When the removal of one surface atom as Ge(g) on initially bare Ge(100), with buckled dimers (p(2×2)), after adsorbing 3.1 N per nm² (1.28 nm² cell) is calculated with HSE06//r2SCAN+rVV10 (remark: not checked against measurements; a rebuilt layer, which a real surface needn't reach; an upper bound), the removal energy (at the easiest site found, with any ligands taken from the surface) is 4.62 eV. When Ir2Si in Pnma, no. 62 (r2SCAN structure, axes b < a < c) is calculated with HSE06 + Boltzmann transport with a constant relaxation time (remark: the same calculation in r2SCAN missed its lab check on Hall coefficients for a constant mean free path; a component's sign depends on the scattering that is assumed), the ordinary weak-field Hall coefficient at 295 K (negative if electron-like) (field along a) is 4.71 ×10⁻¹⁰ m³/C, the ordinary weak-field Hall coefficient at 295 K (negative if electron-like) (field along b) is 0.997 ×10⁻¹⁰ m³/C, the ordinary weak-field Hall coefficient at 295 K (negative if electron-like) (field along c) is 0.429 ×10⁻¹⁰ m³/C and the ordinary weak-field Hall coefficient at 295 K (negative if electron-like) (averaged over directions) is 2.05 ×10⁻¹⁰ m³/C. We ran scalar-relativistic CCSD(T) on an isolated neutral Se–Hg atom pair (lowest electronic state found, relative to the separate atoms) (remark: not checked against measurements) and found that its interaction energy (0.5 Å apart) is 3240.2 eV, its interaction energy (0.6 Å apart) is 1717.9 eV, its interaction energy (0.7 Å apart) is 987.7 eV, its interaction energy (0.8 Å apart) is 598.3 eV, its interaction energy (0.9 Å apart) is 368.3 eV and its interaction energy (1 Å apart) is 227.9 eV. We ran rev-vdW-DF2 on MoCp adsorbed on Mo(110) and found that its shortest bond from adsorbate Mo to surface Mo is 2.40 Å, its shortest bond from adsorbate C to surface Mo is 2.17 Å, its Mo-C bond length within the adsorbate is 2.57 Å and its longest C-C bond length within the adsorbate is 1.49 Å. We ran r2SCAN+rVV10 on a free-standing Hf0.5Zr0.5O2 slab (parent phase: polar orthorhombic Pca21, orientation: (001), cation layers: 6) (polar axis c, Hf and Zr in alternate planes, with 1 × (O replaced by 2 Cl) on each face per 26 Å² cell, faces named by its polarization as cut) (remark: not checked against measurements; the film left that phase as it relaxed, and what it became depends on the search; the k-mesh can miss a band edge) and found that its ionisation energy (polarization's positive face) is 7.55 eV, its ionisation energy (polarization's negative face) is 7.63 eV, its electron affinity (polarization's positive face) is 4.27 eV, its electron affinity (polarization's negative face) is 4.34 eV and its calculated band gap (counting any surface states) is 3.28 eV. When interstitial H in amorphous InGaZnO4 (cooled at 270 K/ps) (168-atom sample no. 4) is calculated with DD-PBE0 + transition-state theory with r2SCAN prefactors (remark: a learned potential made the glass; the activation energy is too high, to judge by measurements; the highest saddle's energy is only estimated), the log10 of the defect's diffusivity in cm²/s (at 100 °C, Fermi level at the conduction band minimum, with trapping at charge -1) is -23.4, the log10 of the defect's diffusivity in cm²/s (at 200 °C, Fermi level at the conduction band minimum, with trapping at charge -1) is -18.6, the log10 of the defect's diffusivity in cm²/s (at 300 °C, Fermi level at the conduction band minimum, with trapping at charge -1) is -15.6 and the log10 of the defect's diffusivity in cm²/s (at 400 °C, Fermi level at the conduction band minimum, with trapping at charge -1) is -13.4. We ran a collision-limit estimate on PBE0-D3(BJ) on the gas-phase reaction La(NMe2)3 → La(NMe2)2 + NMe2 (remark: not checked against measurements) and found that its log10 of an upper bound on the high-pressure rate constant in s⁻¹ (200 °C) is -15.6, its log10 of an upper bound on the high-pressure rate constant in s⁻¹ (300 °C) is -9.4 and its log10 of an upper bound on the high-pressure rate constant in s⁻¹ (400 °C) is -5.1. When Nb4NiSi in P4/mcc, no. 124 (r2SCAN structure) is calculated with r2SCAN + Boltzmann transport with a constant mean free path (remark: this method missed its lab check; so anisotropic that a polycrystal's value can lie far from the mean), the ordinary weak-field Hall coefficient at 295 K (negative if electron-like) (field along a) is 2.23 ×10⁻¹⁰ m³/C, the ordinary weak-field Hall coefficient at 295 K (negative if electron-like) (field along c) is 5.80 ×10⁻¹⁰ m³/C and the ordinary weak-field Hall coefficient at 295 K (negative if electron-like) (averaged over directions) is 3.42 ×10⁻¹⁰ m³/C. We ran ωB97M-V//ωB97X-D3(BJ) on gaseous Rh(OH2) (name: aquarhodium) (remark: not checked against measurements; a ground state's spin is unsure) and found that its adiabatic electron affinity (the anion is in loosely held pieces) is 0.85 eV. We ran ωB97X-D3(BJ) on gaseous MoCl2(OEt)⁺ (triplet, cation of: dichloro(ethoxo)molybdenum) and found that its zero-point energy is 1.992 eV. We ran r2SCAN on r2SCAN+rVV10 geometries on an N atom (in C8H24N4Ta; bonded to 2 C and Ta, and to W of the surface; one of 3 alike) of reacted Ta(NMe2)5 (split into C8H24N4Ta (on W) and C2H6N (on W)) on bare W(110) (coverage 0.88 per nm²) (remark: other products may be lower) and found that its Bader charge of N (ground state) is -1.23 e, its Bader charge of N (with the core hole, counting its charge) is -1.18 e, its adsorbate's gain of Bader electrons with the core hole (which overstates the charge transfer) is 0.72 and its range of the initial-state N 1s shifts over the like atoms (highest less lowest) is 0.44 eV. When an O atom (bonded to 1 In and 3 Zn; 3.57 Å from the defect) at an O vacancy (charge 0; the missing O was bonded to 4 Zn; nearest metals Zn at 1.4 Å, Zn at 1.7 Å, Zn at 2.1 Å, Zn at 2.5 Å and Zn at 3.6 Å) in amorphous indium-zinc oxide (1:5 In:Zn) is calculated with HSE06 on r2SCAN geometries (remark: such values missed their lab check; a learned potential made the glass), the quadrupole coupling C_Q of ¹⁷O is 2.84 MHz. When Li on Hf's site in monoclinic HfO2 in P21/c (net spin 2 μB at charge +1 and 1 μB at charge 0) is calculated with DFT (r2SCAN) (remark: the same atoms are lower as another defect; one charge would lose its carrier to a band; such values missed their lab check), the effective phonon energy (charge +1, along the +1/0 configuration coordinate) is 25 meV, the relaxation energy (charge 0, from the geometry of charge +1) is 1.04 eV, the Huang Rhys factor (charge 0, from the geometry of charge +1) is 24, the effective phonon energy (charge 0, along the +1/0 configuration coordinate) is 37 meV and the emission width at 0 K (electron capture at charge +1) is 0.52 eV. We ran DFT (r2SCAN) on the Ni adatom on Al/Ni-terminated D513 Ni2Al3(11-20) (ideal cut) (remark: not checked against measurements; uses lower magnetic states in which it wasn't relaxed; this ideal face wouldn't be stable in equilibrium) and found that its Vineyard attempt frequency (along [001]) is 17 THz and its magnitude of the saddle's imaginary frequency (along [001]) is 1.9 THz. We ran B2GP-PLYP-D3(BJ)//ωB97X-D3(BJ) on the gas-phase electron-impact dissociative ionization Zr(OH) + e⁻ → Zr⁺ + OH + 2e⁻ (remark: not checked against measurements; spin-contaminated; an atom's spin-orbit lowering may be too small) and found that its thermochemical threshold energy at 0 K is 11.68 eV. We ran r2SCAN+rVV10 on the reaction 1/2 Cl2(g) → Cl(surface) on rearranged form of bare C54-TiSi2(001), after adsorbing 7.7 Cl per nm² (1.57 nm² cell) (remark: not checked against measurements; a rebuilt layer, which a real surface needn't reach) and found that its mean reaction energy (from zero up to this coverage) is -2.45 eV and its mean reaction energy (from 5.1 per nm² up to this coverage) is -1.76 eV.